Simulation summary

B3PW91 gives geikielite (MgTiO3) in R-3 a calculated smallest direct gap of 5.613 eV. Measurements on it find a band gap of 3.7 eV (298 K).

WC predicts that F3 Lu1 in Pm-3m (uniaxial strain ε = +2.4% along [001]) has a calculated smallest direct gap of 6.733 eV.